Computed values

Calculations on hexagonal GeO₂ (uniaxial [11̄00] strain of +1.5%, laterally clamped) with DFT-PBEsol yield an energy relative to the unstrained cell of 0.251 meV/atom and a uniaxial stress, positive in tension of 0.815 GPa.
Calculations on VMnAl2B2 (space group Amm2) (-1% biaxial strain in the (001) plane) with PET-OMat-S (machine-learned potential) yield an energy relative to the unstrained cell of 2.173 meV/atom and a mean in-plane stress, positive in tension of -3.300 GPa.